DFT results

| crystal | space group | theory | result |
|---|---|---|---|
| monoclinic MgPd6In3 | P2_1/m, monoclinic | r²SCAN | field gradient Vzz (Mg) 0.41 ×10²¹ V/m²; field gradient's asymmetry (Mg) 0.63; quadrupole coupling size (Mg) 1.95 MHz; highest NQR line (Mg) 0.549 MHz |
| tetragonal Sc3ZrBi2 | P-4m2, tetragonal | r²SCAN | plasma frequency 2.40 eV; rms Fermi velocity 2.52 ×10⁵ m/s; resistivity times mean free path 22.7 ×10⁻¹⁶ Ω m²; lowest plasma frequency 0.92 eV; highest plasma frequency 2.86 eV; resistivity times mean free path along best axis 16.1 ×10⁻¹⁶ Ω m² |
| orthorhombic Ni2IrS4 | Imma, orthorhombic | r²SCAN | magnetic moment 0.1 μB/atom |
| orthorhombic Zr2Cr3Si | Cmcm, orthorhombic | r²SCAN | states at the Fermi level 0.69 per eV per atom |
| rhombohedral RhIrPt2 | R3m, rhombohedral | r²SCAN | interband ε2 (0.5 eV) 200; interband ε2 (0.75 eV) 125; interband ε2 (1 eV) 76; interband ε2 (1.25 eV) 46; interband ε2 (1.5 eV) 33; interband ε2 (2 eV) 28 |
| orthorhombic NaCuUS3 | Cmcm, orthorhombic | r²SCAN | volume 22 Å³/atom |
| monoclinic CoSnS | P2_1/c, monoclinic | r²SCAN | gap slope with pressure 1.9 meV/GPa; calculated gap slope with log volume -0.22 eV; calculated least direct gap slope with log volume -2.17 eV; hydrostatic bulk modulus 119 GPa |
| trigonal YScNi2Ga2 | P-3m1, trigonal | r²SCAN | formation energy -0.7 eV/atom |
| PdC10N2H10Cl2 | P-1 | r²SCAN+rVV10 | formation energy -0.1 eV/atom |
| monoclinic SrLa2YSe4 | P2/m, monoclinic | r²SCAN+rVV10 | shear modulus 38.1 GPa; Young's modulus 96.8 GPa; Poisson ratio 0.27; density 5.86 g/cm³; hydrostatic bulk modulus 70.0 GPa; universal anisotropy index 2.2 |
| Ba4AsPI2 | P2/m | r²SCAN with spin–orbit coupling | valence spin splitting 0.00 meV; valence spin splitting coefficient α 0.00 eV Å; conduction spin splitting 0.00 meV; conduction spin splitting coefficient α 0.00 eV Å |
| monoclinic CsPbCuF6 | C2/m, monoclinic | r²SCAN+U | formation energy -2.4 eV/atom |
| orthorhombic Hf2Pd8P | Immm, orthorhombic | r²SCAN | interband ε2 (3 eV) 17; interband ε2 (5 eV) 11 |
| triclinic AgVP2Se6 | P1, triclinic | r²SCAN+rVV10 | shear modulus 16.3 GPa; Young's modulus 41.6 GPa; Poisson ratio 0.28; density 4.92 g/cm³; hydrostatic bulk modulus 25.6 GPa; universal anisotropy index 2.6 |
| BaMg2Ga | P4/nmm | r²SCAN | mean Bader basin volume (Ba) 31.1 Å³; mean Bader basin volume (Mg) 21.0 Å³; mean Bader basin volume (Ga) 46.1 Å³ |
| SrCu2BSe4 | I-42m | r²SCAN | mean interband ε2 from 800 to 2500 nm 7.8 |